With r2SCAN meta-GGA, we obtain for a trigonal LiMgAlH<sub>6</sub>(11-20) slab (P321, trigonal) a surface energy γ of 0.62 J/m².
With r2SCAN meta-GGA, we obtain for a trigonal MnCoCuGe<sub>2</sub>(10-10) slab (P3m1, trigonal) a surface energy γ of 1.30 J/m².
With r2SCAN meta-GGA, we obtain for a monoclinic Ba<sub>3</sub>Mo<sub>2</sub>O<sub>8</sub>(20-1) slab (C2/c, monoclinic) a surface energy γ of 0.53 J/m².
Calculations on an orthorhombic HgCd<sub>2</sub>SeS<sub>2</sub>(310) slab (Cmc2<sub>1</sub>, orthorhombic) with r²SCAN+rVV10 yield a surface energy γ of 0.42 J/m².
Calculations on a monoclinic Ag<sub>2</sub>HgSiTeS<sub>3</sub>(111) slab (Cm, monoclinic) with r²SCAN+rVV10 yield a surface energy γ of 0.41 J/m².
Calculations on a tetragonal LaPd<sub>2</sub>GeSb(101) slab (P4/nmm, tetragonal) with r2SCAN meta-GGA yield a surface energy γ of 1.06 J/m².
With r2SCAN meta-GGA, we obtain for the (123) surface of ZnIn2SnP4 (I-4) a surface energy γ of 0.90 J/m².
With r2SCAN meta-GGA, we obtain for the (211) surface of Sc4Os7Ge6 (Im-3m) a surface energy γ of 1.83 J/m².
Calculations on an orthorhombic SrFeSbO<sub>5</sub>(100) slab (Pbam, orthorhombic) with r²SCAN+U yield a surface energy γ of 0.77 J/m².
With r2SCAN meta-GGA, we obtain for a fluorite-type yttrium(II) hydride(331) slab a surface energy γ of 1.12 J/m².
With r2SCAN meta-GGA, we obtain for a perovskite lanthanum tungsten nitride(02-21) slab a surface energy γ of 1.46 J/m².
With r2SCAN meta-GGA, we obtain for an orthorhombic lithium cyanide(011) slab (Pnma, orthorhombic) a surface energy γ of 0.16 J/m².
Calculations on an orthorhombic HfVW(013) slab (Imma, orthorhombic) with r2SCAN meta-GGA yield a surface energy γ of 2.71 J/m².
Calculations on a monoclinic Hf<sub>2</sub>TiN<sub>2</sub>(201) slab (C2/m, monoclinic) with r2SCAN meta-GGA yield a surface energy γ of 2.05 J/m².
With r²SCAN+U, we obtain for a double perovskite NiMnSc<sub>2</sub>O<sub>6</sub>(11-3) slab a surface energy γ of 1.57 J/m².
Calculations on a tetragonal Hf<sub>2</sub>Ni(211) slab (I4/mcm, tetragonal) (spin-paired calculation) with r2SCAN meta-GGA yield a surface energy γ of 2.02 J/m².
Calculations on a stannite Ag<sub>2</sub>CdGeSe<sub>4</sub>(001) slab with r²SCAN+rVV10 (remark: may be polar) yield a surface energy γ of 1.03 J/m².
With r2SCAN meta-GGA, we obtain for a tetragonal Nb<sub>4</sub>FeP(101) slab (P4/mcc, tetragonal) a surface energy γ of 2.28 J/m².
Calculations on a tetragonal NaAgF<sub>4</sub>(100) slab (I4/mcm, tetragonal) with r2SCAN meta-GGA yield a surface energy γ of 0.30 J/m².
Calculations on an orthorhombic Sc<sub>3</sub>Ag<sub>4</sub>Al<sub>4</sub>(101) slab (Immm, orthorhombic) with r2SCAN meta-GGA yield a surface energy γ of 1.33 J/m².
Calculations on an orthorhombic Fe<sub>5</sub>Ir<sub>7</sub>(041) slab (Cmmm, orthorhombic) with r2SCAN meta-GGA yield a surface energy γ of 2.50 J/m².
Calculations on an orthorhombic VMn<sub>2</sub>B<sub>4</sub>(015) slab (Immm, orthorhombic) with r2SCAN meta-GGA yield a surface energy γ of 2.83 J/m².
With r2SCAN meta-GGA, we obtain for a B20 ruthenium monosilicide(100) slab a surface energy γ of 2.27 J/m².
With r2SCAN meta-GGA, we obtain for a monoclinic CaHfGeO<sub>5</sub>(100) slab (C2/c, monoclinic) a surface energy γ of 0.92 J/m².
With r2SCAN meta-GGA, we obtain for a hexagonal Sc<sub>2</sub>Fe<sub>3</sub>Al(11-20) slab (P6<sub>3</sub>/mmc, hexagonal) a surface energy γ of 1.95 J/m².
With r²SCAN+rVV10, we obtain for a cubic Sc<sub>3</sub>AsTe<sub>3</sub>(411) slab (I4<sub>1</sub>32, cubic) a surface energy γ of 0.76 J/m².
With r2SCAN meta-GGA, we obtain for a cubic Ti<sub>4</sub>Zn<sub>2</sub>O(110) slab (Fd-3m, cubic) a surface energy γ of 1.97 J/m².
Calculations on the (311) surface of MnSc2O4 (Fd-3m) with r2SCAN meta-GGA yield a surface energy γ of 1.50 J/m².
Calculations on the (210) surface of orthorhombic TiNiSi (Pnma) (no spin) with r2SCAN meta-GGA yield a surface energy γ of 2.25 J/m².
With r2SCAN meta-GGA, we obtain for a zinc-blende beryllium selenide(110) slab a surface energy γ of 0.57 J/m².
With r2SCAN meta-GGA, we obtain for a monoclinic Ti<sub>3</sub>ON(001) slab (C2/m, monoclinic) a surface energy γ of 1.99 J/m².
With r2SCAN meta-GGA, we obtain for a tetragonal Ba<sub>2</sub>CaSbO<sub>5</sub>F(101) slab (I4mm, tetragonal) a surface energy γ of 0.99 J/m².